[PBE+D3(BJ)] ordered WSnS₁.₅Se₂.₅ [P3m1], at 6 gigapascals: volume strain ε_V = -9.053 %
[PBE] NaLaZr₂O₆ [P4/mmm], at 12 gigapascals: volume strain ε_V = -6.465 %